Computed values

Calculations on AlLa2Ni4P3 (space group P-4m2, tetragonal) with r²SCAN yield an a-axis lattice constant of 4.024 angstrom and a cell length c of 9.650 angstrom.

Calculations on Ni3Si4 (space group C2/m) with r²SCAN yield an a-axis lattice constant of 10.78 angstrom, a b of 3.612 angstrom, a cell length c of 4.638 angstrom, a theoretical density of 5.477 g/cc, a mean nearest-neighbor separation of 2.305 angstrom and a cell angle beta (conventional cell) of 104.3 °.

Calculations on Nb substituting for Si (Nb_Si) (6-fold site) in gamma-N4Si3 (space group Fd-3m, cubic) (16.7% Nb-doped) with r²SCAN yield an a-axis lattice constant of 7.973 angstrom, an average bond length at the dopant site (6 nearest neighbors) of 2.054 angstrom and a volumetric strain based on volume per atom of 9.714 %.

With GGA-PBEsol, we obtain for Sn substituting for Ga (Sn_Ga) in Co5GaMn4 (space group P4/mmm, tetragonal) (1/4 substitution) an a-axis lattice constant of 2.834 angstrom, a cell length c of 14.10 angstrom, an average bond length at the dopant site (8 nearest neighbors) of 2.552 angstrom and a volumetric strain based on volume per atom of 1.518 %.